Calculated properties

HSE06 on r2SCAN geometries gives a Ga atom (bonded to 4 O at 1.81 to 1.90 Å) (the higher in coupling of 2 such) in amorphous In-Ga-Zn oxide (In:Ga:Zn = 2:3:1) (defect-free, quenched sample 2) (remark: such values missed their lab check; a learned potential made the glass) a ⁷¹Ga NMR quadrupolar coupling parameter C_Q of 19.9 MHz.
hybrid DFT (HSE06) predicts that an interstitial copper atom (Cu_i) in zinc-blende InAs in F-43m (charge state +1) (remark: rough, as an atom is too loosely held to be harmonic) has a radial force constant kr between Cu and each of its 3 nearest As neighbours of 2.0 eV/Å², a radial force constant kr between Cu and each of its 3 nearest In neighbours of 1.6 eV/Å² and a Cu–As stretching force constant for the 4th nearest As atom of -0.2 eV/Å².
vdW-DF2 predicts that HfCl4 adsorbed on bare Nb(110) (coverage 0.81 per nm², reacted: split into HfCl2 (on Nb) and 2 × Cl (on Nb), 2 Hf-Cl bonds opened) (remark: the same calculation in r2SCAN+rVV10 missed its lab check; other products may be lower) has an adsorption energy of the reacted state relative to the gas-phase molecule (negative if exothermic) of -1.92 eV.
transition-state theory on optB88-vdW//r2SCAN+rVV10 (no better than guessing on published processes) predicts that the initial uptake of bis(cyclopentadienyl)dihydridomolybdenum after the inhibitor aniline (100 Pa; a full layer wherever it stays) on bare W(110) versus amorphous Si3N4 with 4.3 NH2 and 4.3 NH per nm² (precursor at 10 Pa) (remark: r2SCAN+rVV10 missed its lab check on sticking probabilities; first steps on ideal surfaces, not a film's selectivity; one patch of a glass that a learned potential made; the limits are for a further step that takes 1 s or no time; the slab has a lower form; this approach missed its lab check on selectivity; uptake on W(110) may be too high) has a log10 uptake-rate ratio, W(110) over Si3N4, at 250 °C (lower bound) of 13.9, a log10 uptake-rate ratio, W(110) over Si3N4, at 350 °C (lower bound) of 9.6, an upper limit of log10(R_W(110)/R_Si3N4) for uptake at 250 °C of 16.1 and an upper limit of log10(R_W(110)/R_Si3N4) for uptake at 350 °C of 14.3.
r2SCAN+rVV10 predicts that the band of the Si-Cl stretch of Cl bonded to Si (mixed with the motion of the slab's own bonds; one mode per cell) at the reacting site after the step SiHCl3(g) → SiHCl2* + Cl* (at two bonded surface atoms (bare Si and bare Si)) on otherwise H-terminated Si(110) (1.3 nm² surface cell) (remark: the product may have lower forms) has a harmonic vibrational wavenumber ν̃ of 515 1/cm and a harmonic frequency of the deuterated isotopologue (D replacing H) of 526 1/cm.
DFT (r2SCAN) predicts that half-Heusler MgCuBi in F-43m (r2SCAN structure) has a ρ₀λ product (constant mean free path approximation) of 35.3 ×10⁻¹⁶ Ω m².
LC-ωPBE-D3(BJ)/SMD//B3LYP-D4 gives Si-C cleavage by HF2⁻(aq) in SiF3-CH2SiH3 (cluster model for SiC or SiCO) (explicit solvation by 3 further H2O, 1 mol dm⁻³ etchant, by an associative mechanism) (remark: this method missed its lab check; the change with temperature is unreliable) a log10 of the reaction rate per bond in 1/s from the Eyring equation at 80 °C with 1 M etchant of -5.2.
r2SCAN ΔSCF on r2SCAN+rVV10 geometries predicts that a C atom (in C3H9Si; bonded to 3 H and Si; one of 3 alike) of reacted SiHMe3 (split into C3H9Si (on O) and H (on Ru)) on 0.25 ML O(hcp)/Ru(0001)-(2×2) (0.99 nm⁻² coverage) (remark: not checked against measurements; other products may be lower) has an initial-state part of the C 1s shift (relative to C bonded to 3 H and Si in gaseous SiHMe3, after adding the adsorbate-free surface's work function) of 1.11 eV.
r2SCAN + transition-state theory with a kT/h prefactor gives a regular Si-O bond near the interface of orthorhombic Hf0.5Zr0.5O2(100) on amorphous SiO2 (0.6 Å into the amorphous SiO2 from interface 1, total charge 0, reaction: Si-O + H2 → Si-H + H-O) (remark: one path at one site in one model; may include a change elsewhere in the stack; not checked against measurements) a decadic logarithm of the forward rate constant in 1/s, corrected for zero-point energy, at 125 °C of -23.7, a decadic logarithm of the forward rate constant in 1/s, corrected for zero-point energy, at 400 °C of -8.5, a log10 kr (s⁻¹, ZPE-corrected, T = 125 °C) of 6.7 and a log10 kr (s⁻¹, ZPE-corrected, T = 400 °C) of 9.4.
PBE0-D3(BJ)//ωB97X-D3(BJ) predicts that the gas-phase dissociative ionization e⁻ + MgCl(OMe) → Mg(OMe)⁺ + Cl + 2 e⁻ (remark: not checked against measurements) has a 0 K thermochemical limit for the reaction of 12.15 eV.
DFT (r2SCAN) predicts that the carbon-hydrogen pair (C_Si–H_i) in beta-Si3N4 (charge state -1) has a net Bader charge of one silicon atom located 3.8 Å from the centre of the defect of 3.08 e, a net Bader charge of one silicon atom located 3.9 Å from the centre of the defect of 3.07 e, a net Bader charge of one nitrogen atom located 3.9 Å from the centre of the defect of -2.31 e, a net Bader charge of one nitrogen atom located 4.0 Å from the centre of the defect of -2.32 e, a net Bader charge of one silicon atom located 4.0 Å from the centre of the defect of 3.07 e and a net Bader charge of one nitrogen atom located 4.3 Å from the centre of the defect of -2.32 e.
r2SCAN on HSE06 geometries predicts that the fluorine-fluorine pair (F_O–F_i) in monoclinic HfO2 in P21/c (charge +1, spin 1/2, on the O site with 3 Hf at a mean 2.08 Å, about C1 symmetry, nucleus: F with 3 Hf at 2.15 to 2.43 Å and 1 F at 2.29 Å, part of the defect, 3.69 Å from the atom with the most spin) (remark: a lower, rearranged state exists) has a spin density integrated over the atom's Voronoi cell of 0.001 electrons.
r2SCAN-D4//ωB97X-D3(BJ) gives the exit-channel complex of the gas-phase CH3CH2SH + SiF(OSiH3)3 → HF + Si(OSiH3)3(SCH2CH3) reaction (singlet; second reactant: a molecular model of a fluoride; surface modeled: silica) (remark: not checked against measurements) a ΔH_298 with respect to the isolated reactants of 59.6 kJ/mol.
HSE06 on r2SCAN geometries predicts that InGaZnO4:Zr (R3m, 25% substitution on the Zn site, [Zr] = 3.1×10²¹ cm⁻³) (host crystal with unmixed Ga and Zn layers at its undoped r2SCAN lattice constants, regularly spaced neutral dopants, without spin-orbit effects) (remark: not checked against measurements) has a Fermi level relative to the conduction band minimum in the rigid-band model of the undoped host with the same number of electrons of 2.748 eV and a density of states at EF with the host bands unperturbed and EF shifted to give the same electron concentration of 5.3e+21 per eV per cm³.
ωB97X-D3(BJ) gives gaseous SiCl4(PMe3)⁻ (doublet, anion of: tetrachloro(trimethylphosphine)silicon) a highest Hirshfeld atomic spin density on any Cl atom of 0.13 and a Hirshfeld spin population on the PMe3 ligand of 0.17.
r2SCAN with semicore states gives an O atom (bonded to 1 In, 1 Ga and 2 Zn at 1.86 to 2.24 Å) in amorphous In-Ga-Zn oxide (In:Ga:Zn = 2:1:3) (defect-free, quenched sample 2) (remark: such values missed their lab check; a learned potential made the glass) a C_Q (e²qQ/h) of ¹⁷O of -2.44 MHz.